Simulation summary

BaAg₂ in Cmmm; MACE-MPA-0 (machine-learned potential); bulk modulus 29 GPa
BeSiN₂ in Pca2₁; PET-MAD-S 1.6 (machine-learned potential); bulk modulus 176 GPa
ordered Zn₀.₅Hg₀.₅SnSe₂ in P2/m; PET-OMat-S (machine-learned potential); bulk modulus 53 GPa
YRh₂InGe in P4/nmm; SevenNet-0 (machine-learned potential); bulk modulus 124 GPa
Ba₂Ag₂ZnO₂S₂ in I4/mmm; SevenNet-0+D3(BJ) (machine-learned potential); bulk modulus 67 GPa
Pt₅Al₃ in Cmmm; MACE-MPA-0 (machine-learned potential); bulk modulus 214 GPa
ordered ScRh₂Sn₀.₅Ge₀.₅ in P4/nmm; hybrid DFT (HSE06); bulk modulus 182 GPa
Ti2C in P-3m1; DFT (r2SCAN); bulk modulus 144 GPa
La₂Co₃RuGe₄ in P4̄m2; DFT (PBEsol); bulk modulus 123 GPa
monoclinic CoGe in C2/m; DFT (PBEsol); bulk modulus 173 GPa
TiTa₂Fe₃ in P4/mmm; DFT (LDA); bulk modulus 244 GPa
GeP in R3̄m; rev-vdW-DF2; bulk modulus 41 GPa
CsCuSe in P6₃/mmc; DFT (PBEsol); bulk modulus 39 GPa
ZrNiSi₂ in Pmn2₁; SevenNet-0 (machine-learned potential); bulk modulus 148 GPa
Sc₂InO in R3̄m; hybrid DFT (HSE06); bulk modulus 108 GPa
ZrP₂O₆F₂ in P3̄m1; rev-vdW-DF2; bulk modulus 38 GPa
SrMnTeO₆ in P312; DFT (r2SCAN); bulk modulus 110 GPa
Co₄PtNiAl₂ in Cmmm; EAM (force field); bulk modulus 143 GPa
Cu₂TiN₂ in P3̄m1; HISS; bulk modulus 179 GPa
P in P2/m; r2SCAN+D3(BJ); bulk modulus 34 GPa; vs experimental value: P (red): bulk modulus 10.9 GPa (298 K)
ordered LaAgAl₀.₅In₀.₅Ga₂ in Pmm2; DFT (PBEsol); bulk modulus 80 GPa
Sr₇Bi₃O₂ in I4/mmm; DFT (PBEsol); bulk modulus 36 GPa
Sr₃NiN₃ in Cmcm; MACE-MPA-0 (machine-learned potential); bulk modulus 60 GPa
IrMn₈ in I4/mmm, at the lattice parameters of IrNi₈; DFT (PBEsol); bulk modulus 310 GPa